Simulation summary

At the RPBE level, a normal Si-N bond near the interface of a nitrided SiO2 layer on the polar faces of 4H-SiC (1.6 Å into the amorphous SiO2 from interface 1, the Si face, (0001), of 4H-SiC against nitrided SiO2, total charge 0, reaction: Si-N + HF → Si-F + H-N) (remark: one path at one site in one model; may include a change elsewhere in the stack; not checked against measurements) shows a barrier for the forward reaction of 1.35 eV, a back-reaction barrier, Eb,rev of 1.17 eV and a ΔE = E_final − E_initial of 0.19 eV.

At the HSE06 level, a Si dangling bond (backed by three Si, a model of the Pb1 centre) near the interface of interface model 2 of SiO2 on Si(001) (1.1 Å into the Si from interface 2, total charge 0, reaction: Si• + H2O → Si-OH + H) (remark: one path at one site in one model; the released atom ends up bonded, not free; not checked against measurements) shows a barrier for the forward reaction of 0.89 eV, a back-reaction barrier, Eb,rev of 0.72 eV and a ΔE = E_final − E_initial of 0.17 eV.